First-principles data

BEEF-vdW gives Fe₂Si (P4/mmm) a DOS within ~0.2 eV of E_F of 0.648 states/eV per atom, a DOS spin polarization near E_F of 34.08 % and a largest atomic spin magnetic moment of 2.636 μ_B.

TASK gives Ir₃Zn₇ (C2/m) a DOS within ~0.2 eV of E_F of 0.252 states/eV per atom.